Task: estimate the SevenNet-0 (machine-learned potential) result for the (101) surface of CoNi2Ga3 in P4/mmm (10.7 Å film).
Answer: surface energy 1.40 J/m²

Task: estimate the PBEsol result for ordered CrTa0.5Nb0.5C2 in R-3m, No. 166.
Answer: bulk elastic modulus 288 GPa